## MoNb₂O₆ (C2/m)
HSE06 results
theoretical least direct gap: 0.79 eV

## Y2HgS4 (Fd-3m)
HSE06 results
theoretical least direct gap: 1.25 eV
theoretical band gap with spin-orbit coupling: 1.22 eV
theoretical least direct gap with spin-orbit coupling: 1.22 eV

## MoCdNa₂F₈ (C2/m)
HSE06 results
theoretical least direct gap: 2.42 eV

## Mo₃Bi₁₀O₂₄ (C2)
HSE06 results
theoretical least direct gap: 3.82 eV
theoretical band gap with spin-orbit coupling: 3.66 eV
theoretical least direct gap with spin-orbit coupling: 3.66 eV

## ussingite (Na₂AlSi₃O₉H)
HSE06 results
theoretical least direct gap: 6.54 eV
theoretical band gap with spin-orbit coupling: 6.52 eV

## IrNiLa₂O₆ (P1̄)
HSE06 results
theoretical least direct gap: 1.64 eV

## C2H4N8O2Zn (C2/c)
HSE06 results
theoretical least direct gap: 5.68 eV
theoretical band gap with spin-orbit coupling: 5.64 eV

## ErTlSe₂ (R3̄m)
r2SCAN+rVV10 results
remark: 4f levels left out
theoretical least direct gap: 2.36 eV
theoretical band gap with spin-orbit coupling: 1.25 eV
theoretical least direct gap with spin-orbit coupling: 2.20 eV

## NiRuF5 (C2/c)
HSE06 results
theoretical least direct gap: 2.57 eV

## TiAg₃KS₄ (P4̄3m)
r2SCAN+rVV10 results
theoretical least direct gap: 2.17 eV

## CdTl₂GeO₄ (Pmn2₁)
HSE06 results
theoretical least direct gap: 2.00 eV
theoretical band gap with spin-orbit coupling: 1.87 eV
theoretical least direct gap with spin-orbit coupling: 1.92 eV

## TaMgF₆ (P1̄)
r2SCAN results
theoretical least direct gap: 1.08 eV
theoretical band gap with spin-orbit coupling: 0.94 eV

## FeGa2S4 (P-3m1)
HSE06 results
theoretical least direct gap: 1.90 eV

## Eu₃PbI₈ (P3m1)
r2SCAN+rVV10 results
theoretical least direct gap: 0.44 eV
theoretical band gap with spin-orbit coupling: 0.00 eV

## BiCaO₂Br (P2₁/m)
HSE06 results
theoretical least direct gap: 4.87 eV
theoretical band gap with spin-orbit coupling: 4.19 eV
theoretical least direct gap with spin-orbit coupling: 4.53 eV

## Fe₂Li₆O₇ (P1̄)
HSE06 results
theoretical least direct gap: 2.69 eV

## C₁₇H₁₆Br₂N₂ (P2₁)
HSE06 results
theoretical least direct gap: 4.31 eV
theoretical band gap with spin-orbit coupling: 4.30 eV

## ReK₃ClF₆ (P4/mbm)
HSE06 results
theoretical least direct gap: 5.35 eV

## TiSrSi₃O₉ (P6̄c2)
HSE06 results
theoretical least direct gap: 5.07 eV
theoretical band gap with spin-orbit coupling: 5.02 eV

## LaCsP₄O₁₂ (P2₁)
HSE06 results
theoretical least direct gap: 7.18 eV
theoretical band gap with spin-orbit coupling: 7.09 eV

## cadmium selenide (P6₃mc)
HSE06 results
theoretical least direct gap: 1.55 eV
theoretical band gap with spin-orbit coupling: 1.41 eV
theoretical least direct gap with spin-orbit coupling: 1.41 eV
measured: CdSe (hexagonal, P63mc): band gap 1.7 eV; CdSe (wurtzite, P63mc): band gap 1.75 eV (298 K)

## SeF (P1)
HSE06 results
theoretical least direct gap: 2.14 eV
theoretical band gap with spin-orbit coupling: 1.71 eV

## C6H4N3Cl (P-1)
HSE06 results
theoretical least direct gap: 3.71 eV
theoretical band gap with spin-orbit coupling: 3.71 eV

## Pu₂CuCaO₈ (Cmmm)
r2SCAN+U results
theoretical least direct gap: 1.03 eV
theoretical band gap with spin-orbit coupling: 0.92 eV